First-principles data

formula & space group & case & functional & WF [eV] \\
\hline
Au4Ag3In2 & C2/m & (100) surface, 8.8 Å film & r²SCAN+SOC & 4.26 \\
AlInScY & F-43m, No. 216 & (110) slab, thickness t = 10.0 Å & v2-sregTM & 3.55 \\